First-principles data

crystal & system & functional & remark & result \\
\hline
hydroxylated rutile SnO2(110), with 4.7 terminal OH and 4.7 bridging OH per nm² & ordered monolayer of the aminosilane C14H16F17NSi (O-H* + R-SiMe2(NMe2) → O-SiMe2R* + HNMe2, R = 1H,1H,2H,2H-perfluorodecyl) & rev-vdW-DF2 & this kind of calculation missed its lab check; sensitive to the slab's thickness & molecular surface concentration (2.33 or 3.11, whichever has the lower energy per molecule) 2.33 molecules/nm² \\
bare α-Al$_{2}$O$_{3}$(1-102) slab & ordered monolayer of the amine C6H7N (R-NH2 → RNH2*, R = phenyl) & optB88-vdW on rev-vdW-DF2 geometries & this kind of calculation missed its lab check & molecular surface concentration (2.74 or 4.11, whichever has the lower energy per molecule) 2.74 molecules/nm² \\
bare Ni(111) & ordered monolayer of the phosphonic acid C7H9O3P (R-PO(OH)2 → RPO3H* + ½ H2, R = benzyl) & rev-vdW-DF2 & this kind of calculation missed its lab check & most favourable monolayer density in terms of energy per molecule (of 3.21, 3.85 and 4.81) 3.21 molecules/nm² \\
bare CoSi2(111), ending in a Si-Co-Si trilayer & ordered monolayer of the phosphonic acid C6H7O3P (R-PO(OH)2 → RPO3H* + ½ H2, R = phenyl) & r2SCAN+rVV10 on rev-vdW-DF2 geometries & this kind of calculation missed its lab check; at one density or more, a proton has passed between the heads, so the equation gives their average form; at one density or more, includes a rearrangement of the surface & molecular surface concentration (3.28 or 4.1, whichever has the lower energy per molecule) 4.10 molecules/nm² \\